Relaxed structures from a DFT study of a Ga vacancy near the interface of Al2SiO5 on GaN(0001)

They can include metastable forms and reference structures, such as a clean host or a free molecule. Learned potentials proposed many of the starting structures, and made any amorphous part.

A periodic cell (Al30Ga74H4N75O76Si15, charge +2, net moment 1 μB), relaxed in r2SCAN:
274
Lattice="11.4785 0 0 -0.4415 11.47 0 0.5053 -0.5656 23.5528" pbc="T T T"
N 3.604 0.914 0.039
N 0.489 1.656 0.092
N 2.714 3.954 0.087
N 8.095 5.535 0.087
N 10.296 7.831 0.067
N 7.251 8.596 0.07
N 1.001 10.12 0.064
N 9.398 10.858 0.099
Ga 8.474 0.695 0.539
Ga 5.398 1.486 0.501
Ga 7.589 3.724 0.581
Ga 4.529 4.496 0.568
Ga 1.431 5.287 0.63
Ga 9.895 5.998 0.62
Ga 6.713 6.812 0.643
Ga 3.64 7.522 0.551
Ga 5.858 9.818 0.59
Ga 2.823 10.548 0.619
Ga 2.269 2.185 0.706
Ga 10.728 2.994 0.703
Ga 0.595 8.317 0.675
Ga 8.958 9.064 0.741
Ga -0.314 11.368 0.747
N 8.488 0.666 2.513
N 5.412 1.433 2.482
N 7.616 3.715 2.535
N 4.527 4.471 2.536
N 3.621 7.554 2.536
N 2.311 2.177 2.629
N 10.713 2.969 2.636
N 1.442 5.284 2.581
N 9.853 6.025 2.581
N 6.741 6.792 2.611
N 0.572 8.319 2.61
N 5.86 9.871 2.552
N 2.769 10.607 2.579
N 8.965 9.083 2.663
N -0.332 11.363 2.667
Ga 4.932 6.263 3.145
Ga 6.725 0.18 3.191
Ga 3.661 0.913 3.218
Ga 8.932 2.444 3.197
Ga 5.843 3.212 3.178
Ga 2.766 3.985 3.202
Ga 11.171 4.758 3.24
Ga 8.082 5.493 3.166
Ga 7.171 8.592 3.204
Ga 4.089 9.326 3.199
Ga 0.555 1.684 3.277
Ga 1.896 7.048 3.251
Ga 10.294 7.802 3.257
Ga 1.02 10.096 3.265
Ga 9.368 10.88 3.257
N 5.852 3.21 5.127
N 8.084 5.48 5.138
N 4.931 6.263 5.098
N 6.736 0.173 5.157
N 3.647 0.92 5.183
N 0.555 1.676 5.223
N 8.949 2.432 5.161
N 2.747 3.981 5.151
N 11.163 4.748 5.191
N 1.886 7.05 5.192
N 10.281 7.814 5.219
N 7.164 8.576 5.193
N 4.092 9.344 5.158
N 1.002 10.098 5.22
N 9.373 10.863 5.213
Ga 6.704 6.747 5.535
Ga 11.592 -0.107 5.846
Ga 8.491 0.664 5.824
Ga 5.403 1.448 5.807
Ga 2.33 2.211 5.83
Ga 10.711 2.963 5.802
Ga 7.607 3.691 5.761
Ga 4.516 4.494 5.822
Ga 1.462 5.268 5.814
Ga 9.841 6.02 5.786
Ga 3.669 7.551 5.848
Ga 8.935 9.074 5.822
Ga 5.831 9.868 5.801
Ga 2.772 10.603 5.847
Ga 0.586 8.315 5.87
N 6.688 6.453 7.573
N 7.624 3.631 7.736
N 4.507 4.429 7.693
N 3.634 7.642 7.729
N 11.573 -0.107 7.821
N 8.503 0.646 7.803
N 5.393 1.445 7.772
N 2.294 2.208 7.803
N 10.714 2.974 7.768
N 1.456 5.288 7.775
N 9.838 6.02 7.753
N 0.567 8.323 7.841
N 8.919 9.069 7.804
N 5.815 9.95 7.773
N 2.745 10.631 7.823
Ga 5.78 3.272 8.338
Ga 8.176 5.326 8.343
N 6.082 7.145 8.338
Ga 6.704 0.241 8.417
Ga 3.628 0.939 8.403
Ga 0.543 1.69 8.404
Ga 8.979 2.418 8.384
Ga 2.822 4.036 8.366
Ga 11.207 4.75 8.376
Ga 2.002 7.048 8.414
Ga 10.284 7.805 8.412
Ga 4.071 9.309 8.426
Ga 7.173 8.906 8.531
Ga 0.994 10.117 8.475
Ga 9.391 10.868 8.461
N 5.799 3.264 10.322
N 8.047 5.539 10.252
N 6.703 0.21 10.41
N 3.613 0.922 10.396
N 0.497 1.706 10.383
N 8.964 2.498 10.365
N 2.749 4.02 10.362
N 11.182 4.782 10.351
N 1.983 7.065 10.41
N 10.308 7.811 10.367
N 7.173 8.64 10.418
N 4.099 9.31 10.404
N 0.943 10.161 10.51
N 9.321 10.872 10.458
Ga 7.576 3.748 10.812
O 4.964 6.264 10.841
Ga 5.354 1.478 10.945
Ga 2.276 2.227 10.889
Ga 9.83 6.041 10.883
Ga 6.758 6.823 10.867
Ga 8.462 0.734 10.999
Ga 10.717 3.026 11.006
Ga 1.469 5.306 10.981
Ga 0.608 8.311 10.974
Ga 5.81 9.903 11.044
Ga 11.494 -0.032 11.102
Ga 4.478 4.458 11.056
Ga 8.963 9.052 11.1
Ga 2.769 10.597 11.07
Ga 3.667 7.61 11.194
H 9.022 8.713 12.586
O 7.451 3.805 12.682
O 9.712 5.646 12.733
O 5.362 1.745 12.842
O 2.178 2.131 12.76
O 6.978 6.605 12.753
O 0.956 8.061 12.8
O 3.123 10.291 12.825
O 11.006 0.518 12.947
O 8.244 1.13 12.86
O 11.088 3.249 12.922
O 4.109 4.161 12.9
O 1.294 5.498 12.909
O 5.803 9.7 12.861
O 3.862 7.286 13.17
Al 6.982 2.252 13.418
Al 8.048 5.308 13.384
Al 11.191 4.937 13.472
Al 0.59 1.868 13.572
Al 3.763 2.105 13.652
Al 2.227 6.737 13.89
Al 5.674 7.152 13.867
Al 9.474 0.42 13.969
O 8.175 10.303 14.035
Si 0.391 8.716 14.187
Si 6.545 9.96 14.237
O 0.968 10.218 14.237
Si 2.604 10.639 14.297
Si 4.235 4.688 14.437
O 10.321 8.451 14.496
O 3.266 0.733 14.589
O 5.512 5.613 14.703
O 6.823 8.367 14.748
O 8.437 5.04 15.03
Al 8.716 8.866 14.961
O 7.114 2.489 15.077
O 4.043 3.183 15.112
O 2.971 5.519 15.116
O 1.16 7.581 15.142
O 11.105 5.331 15.225
O 0.712 1.84 15.264
O 5.945 10.948 15.315
O 9.603 0.896 15.585
O 3.202 9.91 15.612
Si 9.666 4.927 16.006
Al 0.092 6.826 16.52
O 8.801 9.423 16.532
Al 1.081 0.792 16.55
Si 6.629 2.534 16.565
O 10.029 3.462 16.654
O 5.264 1.643 16.796
Al 3.558 2.462 16.811
O 0.705 10.552 16.758
O 1.891 3.536 16.922
Al 6.16 -0.05 16.971
Al 2.846 5.115 17.011
O 9.725 6.241 16.995
O 2.728 0.929 17.243
Al 9.449 1.496 17.179
Al 2.826 10.599 17.192
O 6.733 3.932 17.286
Al 0.244 3.268 17.417
O 1.501 6.216 17.417
O 7.544 1.379 17.458
O 11.252 8.185 17.556
O 4.089 3.942 17.74
O 3.923 6.635 17.676
O 11.354 1.455 17.823
O 6.77 6.841 17.803
O 6.708 10.131 17.946
Si 0.488 9.516 17.984
Si 8.318 9.749 18.001
O 4.386 10.825 18.047
O 2.129 9.153 18.179
Al 8.481 6.741 18.331
O 9.414 -0.192 18.387
Al 2.438 7.394 18.448
Si 5.344 6.913 18.535
Al 5.619 4.112 18.632
O 11.313 4.114 18.881
O 8.599 8.438 18.893
O 9.177 2.496 18.985
O 8.836 5.24 19.243
Al 5.43 10.015 19.241
O 11.382 10.342 19.207
Al 10.869 0.277 19.265
O 4.928 8.307 19.265
Al 7.578 1.724 19.425
Si 9.815 4.007 19.473
O 6.242 2.821 19.64
O 5.396 5.606 19.562
O 2.085 6.966 20.039
O 7.052 0.148 20.066
O 10.728 0.949 20.933
O 10.211 3.681 21.088
O 5.342 10.005 21.086
O 1.781 -0.379 21.348
O 7.839 2.126 21.257
O 1.465 2.561 21.313
O 2.338 4.731 21.305
O 9.381 7.271 21.316
O 8.031 9.835 21.334
O 4.665 2.687 21.407
O 0.264 5.996 21.448
O 6.356 7.511 21.353
O 2.926 9.012 21.389
Si 6.306 2.978 21.506
O 6.745 4.521 21.496
Al 5.684 5.886 21.53
Si 2.436 6.361 21.487
O 4.066 6.675 21.513
O 0.229 8.638 21.456
Si 6.749 10.777 21.506
Al 0.493 4.216 21.581
Al 4.606 8.431 21.58
Al 9.538 2.125 21.689
Al 7.939 8.126 21.725
Al 0.888 0.993 21.794
Al 3.087 3.219 21.792
Si 1.521 9.575 21.841
Si 10.875 7.296 21.857
H 4.047 0.335 22.571
H 8.537 4.992 22.619
H 9.914 10.216 22.632
N 7.197 -0.348 23.266
N 6.363 2.673 23.387
N 2.319 6.513 23.369
N 9.498 1.918 23.519
N 11.692 4.147 23.505
N 5.491 5.709 23.543
N 4.64 8.732 23.521

A periodic cell (Al30Ga74H4N75O76Si15, net moment 1 μB), relaxed in r2SCAN:
274
Lattice="11.4785 0 0 -0.4415 11.47 0 0.5053 -0.5656 23.5528" pbc="T T T"
N 3.607 0.914 0.04
N 0.491 1.654 0.09
N 2.713 3.956 0.089
N 8.095 5.534 0.077
N 10.295 7.832 0.066
N 7.249 8.59 0.064
N 1.002 10.121 0.065
N 9.398 10.856 0.099
Ga 8.481 0.701 0.544
Ga 5.402 1.487 0.51
Ga 7.594 3.725 0.588
Ga 4.532 4.498 0.581
Ga 1.43 5.291 0.638
Ga 9.888 6 0.634
Ga 3.638 7.517 0.567
Ga 5.859 9.808 0.608
Ga 2.824 10.548 0.634
Ga 2.27 2.186 0.715
Ga 10.73 2.994 0.708
Ga 6.708 6.807 0.651
Ga 0.594 8.316 0.684
Ga 8.951 9.063 0.754
Ga -0.315 11.367 0.758
N 8.487 0.667 2.509
N 5.411 1.433 2.483
N 7.616 3.716 2.532
N 4.53 4.477 2.539
N 3.621 7.55 2.54
N 2.312 2.177 2.633
N 10.712 2.967 2.632
N 1.437 5.282 2.578
N 9.845 6.024 2.582
N 6.738 6.791 2.597
N 0.567 8.32 2.611
N 5.86 9.868 2.555
N 2.766 10.607 2.583
N 8.956 9.081 2.666
N -0.335 11.362 2.671
Ga 6.724 0.178 3.204
Ga 3.662 0.913 3.238
Ga 8.93 2.444 3.211
Ga 5.843 3.214 3.195
Ga 2.769 3.989 3.217
Ga 8.065 5.501 3.203
Ga 4.946 6.269 3.191
Ga 7.162 8.576 3.247
Ga 4.088 9.325 3.218
Ga 0.554 1.683 3.292
Ga 11.165 4.758 3.252
Ga 1.894 7.048 3.263
Ga 10.286 7.801 3.275
Ga 1.018 10.095 3.283
Ga 9.362 10.875 3.274
N 5.847 3.212 5.134
N 8.075 5.477 5.141
N 4.938 6.279 5.118
N 6.732 0.179 5.159
N 3.647 0.919 5.194
N 0.555 1.673 5.229
N 8.95 2.42 5.161
N 2.749 3.983 5.155
N 11.16 4.74 5.189
N 1.869 7.047 5.188
N 10.269 7.812 5.22
N 7.15 8.579 5.2
N 4.086 9.349 5.16
N 0.999 10.098 5.228
N 9.37 10.861 5.22
Ga 6.7 6.751 5.745
Ga 8.484 0.657 5.848
Ga 5.405 1.453 5.833
Ga 2.331 2.215 5.845
Ga 10.707 2.958 5.817
Ga 7.608 3.692 5.778
Ga 1.457 5.266 5.824
Ga 9.828 6.013 5.804
Ga 5.826 9.87 5.826
Ga 11.586 -0.111 5.866
Ga 4.523 4.519 5.85
Ga 3.659 7.552 5.876
Ga 0.572 8.312 5.886
Ga 8.914 9.067 5.853
Ga 2.772 10.597 5.876
N 6.834 6.392 7.596
N 7.642 3.562 7.73
N 4.489 4.401 7.708
N 3.546 7.677 7.722
N 11.569 -0.111 7.835
N 8.495 0.619 7.824
N 5.393 1.449 7.793
N 2.282 2.203 7.81
N 10.715 2.956 7.777
N 1.455 5.277 7.776
N 9.883 5.993 7.752
N 0.522 8.335 7.845
N 8.907 9.079 7.813
N 5.79 9.98 7.775
N 2.74 10.64 7.845
Ga 5.798 3.283 8.339
Ga 8.175 5.305 8.298
Ga 3.627 0.946 8.414
Ga 0.54 1.679 8.417
Ga 8.98 2.388 8.397
Ga 2.813 4.03 8.374
Ga 11.209 4.739 8.382
Ga 1.957 7.061 8.401
Ga 10.243 7.795 8.41
Ga 4.085 9.284 8.437
Ga 6.689 0.224 8.45
Ga 7.127 8.863 8.542
Ga 0.993 10.11 8.484
Ga 9.382 10.84 8.479
N 6.381 7.156 8.591
N 8.108 5.469 10.226
N 5.803 3.261 10.327
N 3.606 0.94 10.403
N 0.497 1.705 10.403
N 8.963 2.467 10.378
N 2.74 4.014 10.372
N 11.189 4.765 10.361
N 1.938 7.064 10.398
N 10.296 7.806 10.366
N 4.088 9.31 10.441
N 6.675 0.189 10.478
Ga 6.731 6.822 10.529
N 7.202 8.744 10.496
N 0.953 10.164 10.541
N 9.34 10.884 10.472
Ga 7.589 3.746 10.808
Ga 2.268 2.23 10.907
Ga 9.819 6.031 10.862
O 4.923 6.249 10.884
Ga 8.455 0.712 11.002
Ga 5.348 1.487 10.959
Ga 10.705 3.02 11.007
Ga 4.479 4.461 11.034
Ga 1.461 5.305 10.973
Ga 0.582 8.311 10.982
Ga 11.495 -0.031 11.113
Ga 3.632 7.584 11.15
Ga 8.966 9.059 11.135
Ga 5.804 9.855 11.122
Ga 2.779 10.616 11.083
O 7.017 6.67 12.595
H 9.258 8.817 12.615
O 7.454 3.827 12.684
O 9.714 5.682 12.727
O 2.159 2.148 12.794
O 0.994 8.123 12.825
O 8.236 1.135 12.87
O 5.368 1.777 12.859
O 11.074 3.261 12.943
O 4.082 4.141 12.898
O 1.275 5.529 12.908
O 3.257 10.568 12.854
O 11.002 0.525 12.985
O 5.756 9.327 12.996
O 3.791 7.321 13.106
Al 8.005 5.39 13.315
Al 6.993 2.283 13.413
Al 11.172 4.962 13.447
Al 0.566 1.888 13.598
Al 3.783 2.241 13.636
Al 5.713 7.303 13.633
Al 2.217 6.778 13.86
Al 9.45 0.411 13.966
O 8.157 10.286 14.012
Si 0.467 8.802 14.216
O 1.068 10.308 14.207
Si 6.575 9.838 14.302
Si 2.673 10.808 14.321
Si 4.28 4.781 14.397
O 5.53 5.756 14.541
O 10.405 8.546 14.554
O 3.277 0.912 14.69
O 6.978 8.297 14.826
O 8.404 5.089 14.971
Al 8.775 8.872 14.977
O 7.122 2.461 15.086
O 4.149 3.286 15.127
O 2.995 5.562 15.092
O 11.097 5.342 15.214
O 1.199 7.635 15.169
O 0.623 1.854 15.32
O 5.944 10.865 15.325
O 9.557 0.845 15.598
O 3.234 10.039 15.63
Si 9.622 4.941 15.95
Al 0.989 0.687 16.527
Si 6.571 2.512 16.548
O 9.961 3.446 16.549
Al 0.092 6.809 16.499
O 8.862 9.451 16.549
Al 3.505 2.401 16.72
O 0.427 10.455 16.657
O 5.221 1.59 16.758
O 1.899 3.507 16.781
Al 6.185 -0.073 16.971
Al 2.849 5.075 16.963
O 9.694 6.249 16.951
Al 9.409 1.487 17.172
Al 11.704 3.201 17.192
Al 2.902 10.611 17.245
O 2.636 0.843 17.253
O 6.651 3.907 17.278
O 1.506 6.172 17.377
O 7.495 1.354 17.46
O 3.916 6.617 17.666
O 11.292 8.083 17.666
O 11.308 1.424 17.786
O 4.019 3.865 17.766
O 6.765 6.809 17.825
Si 0.443 9.497 17.949
O 6.723 10.102 17.945
Si 8.336 9.736 18.007
O 2.111 9.179 18.102
O 4.428 10.843 18.1
Al 8.482 6.72 18.312
O 9.391 -0.203 18.428
Al 2.4 7.381 18.397
Si 5.33 6.888 18.534
Al 5.548 4.067 18.638
O 11.315 4.057 18.689
O 9.163 2.482 18.931
O 8.604 8.415 18.887
Al 10.872 0.279 19.247
O 8.879 5.221 19.207
O 11.41 10.355 19.19
O 4.936 8.296 19.252
Al 5.471 9.991 19.258
Al 7.576 1.715 19.423
Si 9.865 3.981 19.376
O 6.235 2.802 19.642
O 5.358 5.576 19.56
O 2.089 6.98 20.009
O 7.061 0.14 20.084
O 10.741 0.951 20.919
O 10.278 3.668 20.999
O 5.354 9.988 21.094
O 7.864 2.148 21.237
O 1.789 -0.378 21.348
O 1.477 2.562 21.321
O 2.337 4.737 21.293
O 9.384 7.259 21.315
O 6.353 7.497 21.346
O 8.033 9.816 21.332
O 4.668 2.713 21.405
O 0.287 6.009 21.442
O 2.924 9.011 21.387
Si 6.315 2.984 21.503
O 6.753 4.527 21.483
Al 5.67 5.878 21.53
Si 2.421 6.372 21.468
O 4.055 6.678 21.503
O 0.226 8.644 21.456
Si 6.758 10.765 21.521
Al 0.508 4.221 21.594
Al 4.601 8.425 21.595
Al 9.562 2.145 21.669
Al 7.936 8.108 21.728
Al 0.894 0.994 21.793
Al 3.091 3.23 21.798
Si 1.521 9.577 21.847
Si 10.877 7.298 21.861
H 4.047 0.334 22.573
H 8.534 4.994 22.609
H 9.917 10.212 22.633
N 7.203 -0.348 23.268
N 6.369 2.672 23.378
N 2.316 6.517 23.364
N 9.506 1.925 23.5
N 11.688 4.15 23.5
N 5.486 5.706 23.53
N 4.639 8.729 23.524

A periodic cell (Al30Ga74H4N75O76Si15, charge -3), relaxed in r2SCAN:
274
Lattice="11.4785 0 0 -0.4415 11.47 0 0.5053 -0.5656 23.5528" pbc="T T T"
N 3.572 0.935 0.012
N 7.225 8.618 0.042
N 0.989 10.152 0.023
N 0.444 1.678 0.054
N 2.661 3.98 0.059
N 8.042 5.57 0.078
N 10.27 7.86 0.055
N 9.371 10.882 0.071
Ga 8.446 0.73 0.519
Ga 5.368 1.503 0.501
Ga 3.622 7.548 0.518
Ga 10.66 3.027 0.64
Ga 7.537 3.748 0.553
Ga 4.473 4.534 0.581
Ga 1.386 5.314 0.611
Ga 9.854 6.013 0.605
Ga 6.664 6.839 0.624
Ga 0.579 8.342 0.648
Ga 5.828 9.841 0.559
Ga 2.815 10.563 0.584
Ga 2.227 2.206 0.68
Ga 8.924 9.092 0.727
Ga -0.341 11.389 0.72
N 8.464 0.695 2.482
N 5.386 1.456 2.462
N 7.584 3.747 2.496
N 4.493 4.512 2.529
N 9.815 6.051 2.548
N 3.603 7.574 2.5
N 5.834 9.894 2.507
N 2.749 10.629 2.537
N 2.28 2.202 2.592
N 10.676 2.993 2.577
N 1.409 5.311 2.551
N 6.704 6.821 2.561
N 0.552 8.344 2.572
N 8.941 9.11 2.628
N -0.354 11.389 2.627
Ga 6.702 0.197 3.175
Ga 3.635 0.939 3.199
Ga 8.897 2.481 3.181
Ga 5.818 3.244 3.166
Ga 2.735 4.014 3.192
Ga 11.129 4.783 3.218
Ga 8.031 5.537 3.18
Ga 4.929 6.302 3.19
Ga 1.88 7.072 3.235
Ga 10.264 7.822 3.239
Ga 7.143 8.602 3.204
Ga 4.069 9.345 3.184
Ga 0.999 10.123 3.238
Ga 9.343 10.902 3.24
Ga 0.52 1.715 3.253
N 6.718 0.2 5.118
N 3.629 0.952 5.141
N 8.924 2.469 5.123
N 5.838 3.241 5.091
N 2.726 4.004 5.116
N 11.131 4.768 5.149
N 8.049 5.522 5.104
N 4.938 6.305 5.112
N 7.153 8.614 5.122
N 4.071 9.365 5.122
N 0.536 1.703 5.186
N 1.862 7.069 5.158
N 10.259 7.833 5.171
N 0.984 10.129 5.173
N 9.364 10.894 5.171
Ga 11.574 -0.083 5.838
Ga 8.48 0.697 5.797
Ga 5.392 1.485 5.79
Ga 2.316 2.239 5.824
Ga 10.685 2.987 5.791
Ga 7.588 3.753 5.768
Ga 4.507 4.533 5.82
Ga 1.43 5.28 5.788
Ga 9.795 6.042 5.799
Ga 6.696 6.803 5.809
Ga 0.554 8.342 5.833
Ga 8.906 9.094 5.817
Ga 5.831 9.873 5.777
Ga 2.758 10.632 5.816
Ga 3.656 7.563 5.872
N 6.877 6.846 7.639
N 8.509 0.696 7.742
N 5.41 1.448 7.723
N 10.698 2.975 7.735
N 7.613 3.735 7.71
N 4.466 4.363 7.654
N 1.429 5.277 7.724
N 9.86 6.026 7.733
N 3.523 7.702 7.724
N 5.845 9.884 7.717
N 11.569 -0.089 7.798
N 2.275 2.215 7.776
N 0.52 8.375 7.775
N 8.938 9.123 7.759
N 2.729 10.689 7.765
Ga 6.723 0.193 8.334
Ga 5.802 3.305 8.344
Ga 8.016 5.562 8.299
Ga 1.887 7.067 8.322
Ga 7.13 8.531 8.338
Ga 4.067 9.365 8.334
Ga 3.649 0.975 8.388
Ga 0.529 1.701 8.39
Ga 8.93 2.489 8.364
Ga 2.801 4.046 8.368
Ga 11.166 4.76 8.354
Ga 10.253 7.824 8.368
Ga 9.355 10.869 8.421
Ga 1.002 10.135 8.452
N 8.091 5.541 10.239
N 6.729 0.213 10.265
N 8.958 2.487 10.331
N 5.831 3.251 10.3
N 2.73 3.993 10.347
N 11.178 4.742 10.314
N 1.891 7.038 10.303
N 10.344 7.804 10.328
N 7.159 8.556 10.292
N 4.082 9.354 10.319
N 3.657 0.927 10.369
N 0.512 1.681 10.364
N 9.324 10.844 10.41
N 1 10.157 10.498
N 4.973 6.22 10.555
Ga 3.726 7.493 10.573
Ga 7.594 3.798 10.84
Ga 9.836 6.025 10.846
Ga 8.454 0.709 10.936
Ga 5.428 1.471 10.924
Ga 2.303 2.205 10.883
Ga 1.449 5.282 10.95
Ga 6.701 6.756 10.879
Ga 5.87 9.865 10.861
Ga 11.503 -0.077 11.032
Ga 10.708 2.994 10.97
Ga 4.501 4.507 11.014
Ga 0.628 8.311 10.974
Ga 8.912 8.993 10.993
Ga 2.836 10.613 11.096
H 9.009 8.597 12.471
O 5.983 10.277 12.597
O 7.613 3.816 12.703
O 9.799 5.661 12.705
O 6.911 6.425 12.706
O 8.373 1.061 12.814
O 5.512 1.783 12.802
O 2.267 2.038 12.754
O 1.164 8.176 12.805
O 11.121 0.341 12.897
O 11.106 3.119 12.904
O 4.162 4.084 12.86
O 1.126 5.45 12.853
O 3.28 10.573 12.896
Al 7.149 2.251 13.402
O 3.714 6.519 13.398
Al 0.65 1.745 13.512
Al 11.11 4.795 13.498
Al 8.201 5.423 13.497
Al 3.93 2.35 13.569
Al 9.537 0.157 13.839
Al 2.071 6.549 13.898
O 8.173 10.066 13.964
Si 6.486 10.037 14.064
Si 0.638 8.833 14.203
Si 4.169 5.063 14.259
Al 6.366 7.006 14.312
O 10.556 8.898 14.381
Si 2.907 10.886 14.411
O 1.402 10.21 14.546
O 5.982 8.63 14.649
O 3.578 0.992 14.726
O 8.168 7.027 14.659
Al 8.895 8.616 14.785
O 8.766 4.504 14.899
O 5.558 5.587 14.907
O 6.555 -0.311 15.135
O 7.289 2.365 15.082
O 4.173 3.328 15.065
O 1.157 7.538 15.137
O 0.836 1.649 15.175
O 2.718 5.277 15.191
O 11.184 5.266 15.281
O 9.736 0.707 15.431
O 3.618 10.329 15.846
Si 9.755 4.811 16.06
O 8.682 9.214 16.374
Al 3.95 2.25 16.462
Al 0.103 6.769 16.464
Si 6.83 2.434 16.563
Al 5.257 11.019 16.621
Al 1.234 1.212 16.745
O 5.514 1.444 16.803
Al 2.526 4.716 16.89
Al 9.513 1.113 17.023
O 10 3.499 16.991
O 9.717 6.178 16.995
O 0.838 10.833 17.034
O 1.437 3.292 17.143
O 6.604 3.857 17.231
O 2.907 1.08 17.31
O 11.232 8.256 17.322
Al 2.711 10.715 17.394
O 1.434 6.075 17.451
O 7.888 1.612 17.572
O 3.909 3.772 17.635
O 3.933 6.769 17.675
O 6.715 6.825 17.743
O 6.573 10.082 17.727
Si 8.177 9.637 17.787
Si 0.455 9.521 17.945
O 11.194 1.408 17.995
Al 11.435 3.254 17.959
O 2.067 9.076 18.131
O 9.399 -0.363 18.213
Al 8.415 6.75 18.224
O 4.281 10.801 18.208
Al 2.413 7.3 18.381
Al 5.446 4.045 18.524
Si 5.314 6.932 18.522
O 8.491 8.435 18.816
Al 5.501 10.078 19.221
O 11.246 10.15 19.24
Al 10.738 0.087 19.303
O 8.743 5.378 19.329
Al 7.494 1.743 19.395
O 11.224 4.161 19.422
O 5.052 8.328 19.366
O 5.335 5.56 19.495
O 9.078 2.619 19.58
O 6.122 2.795 19.607
Si 9.615 4.168 19.827
O 7.142 0.051 19.921
O 2.049 6.992 20.01
O 10.624 0.898 20.919
O 5.348 10.073 21.093
O 1.71 -0.349 21.29
O 1.358 2.575 21.279
O 2.295 4.735 21.252
O 9.382 7.323 21.296
O 6.366 7.466 21.346
O 2.921 9.082 21.324
O 8.033 9.854 21.338
O 7.568 1.914 21.358
O 4.547 2.599 21.402
O 9.966 3.874 21.434
O 0.261 6.05 21.448
Si 2.4 6.365 21.45
Si 6.173 2.918 21.518
Al 0.396 4.253 21.5
O 6.663 4.451 21.462
Al 5.647 5.862 21.485
O 4.036 6.688 21.455
Al 4.606 8.45 21.464
O 0.226 8.666 21.452
Si 6.762 10.826 21.485
Al 9.354 2.148 21.557
Al 7.919 8.138 21.71
Al 0.786 1.003 21.766
Al 2.993 3.216 21.775
Si 1.514 9.613 21.804
Si 10.864 7.339 21.86
H 4.034 0.372 22.545
H 8.521 5.008 22.613
H 9.875 10.241 22.606
N 7.175 -0.33 23.254
N 2.298 6.537 23.328
N 9.43 1.935 23.434
N 6.273 2.704 23.407
N 11.669 4.184 23.475
N 5.45 5.721 23.494
N 4.619 8.746 23.453
